First-principles data

ordered Cd0.5Zn0.5S (space group No. 186)
functional: PET-MAD-S 1.6 (machine-learned potential)
ΔE_f: -0.89 eV atom⁻¹

InTa3B8 (space group No. 191)
functional: PET-OMat-S (machine-learned potential)
ΔE_f: -0.40 eV atom⁻¹

KNaCdSnS4 (space group No. 82)
functional: r2SCAN meta-GGA
ΔE_f: -1.02 eV atom⁻¹

Y4SnN2S (space group No. 187)
functional: r2SCAN meta-GGA
ΔE_f: -1.72 eV atom⁻¹

Ag4H3F (space group No. 139)
functional: DFT (PBEsol)
ΔE_f: 0.01 eV atom⁻¹

NaLi2AuI4 (space group I-42m)
functional: mBEEF
ΔE_f: -1.11 eV atom⁻¹

ordered CdS0.4Se0.2Te0.4 (space group No. 160)
functional: DFT-LDA
ΔE_f: -0.48 eV atom⁻¹

ZrWN2 (space group P-6)
functional: optB86b-vdW
ΔE_f: -1.19 eV atom⁻¹

KNa2MgH5 (space group No. 71)
functional: PET-OMat-S (machine-learned potential)
ΔE_f: -0.23 eV atom⁻¹

Pd2NiSi6 (space group No. 164)
functional: rSCAN
ΔE_f: -0.17 eV atom⁻¹

ordered Ge0.5Sn0.5S1.5Te0.5 (space group No. 156)
functional: r²SCAN+D3(BJ)
ΔE_f: -0.24 eV atom⁻¹

Cr2Rh (space group No. 227)
functional: r2SCAN meta-GGA
ΔE_f: 0.15 eV atom⁻¹